We ran r2SCAN on a Zn atom (bonded to 4 O; 3.72 Å from the defect) at an O vacancy (charge +2; the missing O was bonded to 3 In and 1 Zn; nearest metals In at 2.2 Å, Zn at 2.3 Å, In at 2.4 Å, In at 2.6 Å and Ga at 3.1 Å) in amorphous InGaZnO4 (remark: such values missed their lab check; a learned potential made the glass) and found that its nuclear quadrupole coupling constant C_Q of ⁶⁷Zn is 22.1 MHz and its asymmetry ηQ of the quadrupole coupling tensor is 0.86.
When a Zn atom (bonded to 4 O at 1.93 to 2.25 Å) in amorphous In-Ga-Zn-O (In:Ga:Zn = 1:1:4) (melt-quench model no. 2, without defects) is calculated with r2SCAN (remark: such values missed their lab check; a learned potential made the glass), the nuclear quadrupole coupling constant C_Q of ⁶⁷Zn is 27.5 MHz and the asymmetry ηQ of the quadrupole coupling tensor is 0.32.
We ran r2SCAN on a Zn atom (bonded to 4 O; 2.56 Å from the defect) at interstitial H (charge +1; as a hydroxyl; nearest metals Zn at 2.2 Å, Zn at 2.6 Å, In at 2.6 Å, In at 2.7 Å and In at 2.8 Å) in amorphous In-Ga-Zn oxide (In:Ga:Zn = 4:2:3) (remark: such values missed their lab check; a learned potential made the glass) and found that its nuclear quadrupole coupling constant C_Q of ⁶⁷Zn is 19.4 MHz and its asymmetry ηQ of the quadrupole coupling tensor is 0.88.
When a Zn atom (bonded to 4 O; 2.13 Å from the defect) at an O vacancy (charge +2; the missing O was bonded to 2 Ga and 1 Zn; nearest metals Zn at 2.1 Å, Ga at 2.3 Å, Ga at 2.8 Å, Zn at 3.1 Å and In at 3.1 Å) in amorphous In-Ga-Zn-O (In:Ga:Zn = 2:1:2) is calculated with LAK on r²SCAN geometries (remark: such values missed their lab check; a learned potential made the glass), the nuclear quadrupole coupling constant C_Q of ⁶⁷Zn is 50.2 MHz.
We ran r2SCAN on a Zn atom (bonded to 4 O; 1.87 Å from the defect) at an O vacancy (charge +2; the missing O was bonded to 1 Ga and 2 Zn; nearest metals Zn at 1.9 Å, Ga at 2.4 Å, Zn at 2.5 Å, Ga at 2.8 Å and Zn at 3.6 Å) in amorphous In-Ga-Zn oxide (In:Ga:Zn = 1:3:6) (remark: such values missed their lab check; a learned potential made the glass) and found that its nuclear quadrupole coupling constant C_Q of ⁶⁷Zn is -10.7 MHz and its asymmetry ηQ of the quadrupole coupling tensor is 0.48.
When a Zn atom (bonded to 4 O; 3.75 Å from the defect) at an O vacancy (charge +2; the missing O was bonded to 3 Ga; nearest metals Ga at 2.3 Å, Ga at 2.6 Å, Ga at 2.8 Å, Ga at 2.8 Å and Zn at 2.9 Å) in amorphous In-Ga-Zn-O (In:Ga:Zn = 1:3:2) is calculated with r2SCAN (remark: such values missed their lab check; a learned potential made the glass), the nuclear quadrupole coupling constant C_Q of ⁶⁷Zn is 16.6 MHz and the asymmetry ηQ of the quadrupole coupling tensor is 0.11.
When a Zn atom (bonded to 5 O; to 6 O without the defect; 3.11 Å from the defect) at interstitial H (charge -1; as a hydroxyl; nearest metals Zn at 2.5 Å, Ga at 2.9 Å, In at 2.9 Å, Ga at 2.9 Å and In at 3.0 Å) in amorphous In-Ga-Zn-O (In:Ga:Zn = 3:1:2) is calculated with HSE06 on r²SCAN geometries (remark: such values missed their lab check; a learned potential made the glass; it may ionize in a larger cell; metals trap two of the electrons, and in HSE06 such forms are almost never as stable as charge +1), the nuclear quadrupole coupling constant C_Q of ⁶⁷Zn is 12.6 MHz.
When a Zn atom (bonded to 4 O; 2.49 Å from the defect) at interstitial H (charge -1; as a hydroxyl; nearest metals Zn at 2.5 Å, Zn at 2.5 Å, Zn at 2.7 Å, In at 2.9 Å and Zn at 3.1 Å) in amorphous indium-zinc oxide (1:2 In:Zn) is calculated with r2SCAN (remark: such values missed their lab check; a learned potential made the glass; it may ionize in a larger cell; metals trap two of the electrons, and in HSE06 such forms are almost never as stable as charge +1; includes a lasting rearrangement of the glass; the sign means little, as η is near 1), the nuclear quadrupole coupling constant C_Q of ⁶⁷Zn is -14.6 MHz and the asymmetry ηQ of the quadrupole coupling tensor is 0.90.